- 4H-carborundum, Ti_Si–N_i, 4H polytype, charge 0, spin 1/2, on the quasi-cubic site of Si, about Cs symmetry, nucleus: C with 4 Si at 1.85 to 1.90 Å, 2.56 Å from the atom with the most spin, mean of 2 alike: DD-PBE0 on HSE06 geometries ¹³C isotropic hyperfine parameter a_iso 18.8 MHz, dipolar part of the ¹³C hyperfine interaction, (A∥ − A_iso)/2 3.74 MHz, Voronoi spin population of the atom 0.033 electrons
- cubic diamond (carbon), Na_C center, charge -1, spin 1, about C2v symmetry, nucleus: C with 3 C at 1.47 to 1.48 Å and 1 Na at 1.87 Å, with the most spin, mean of 2 alike: HSE06 ¹³C isotropic hyperfine parameter a_iso 45.4 MHz, dipolar part of the ¹³C hyperfine interaction, (A∥ − A_iso)/2 36.8 MHz, Voronoi spin population of the atom 0.585 electrons, l = 0 projected spin population in the atom's PAW sphere 0.026 electrons, spin-up minus spin-down p occupation in the atom's PAW sphere 0.396 electrons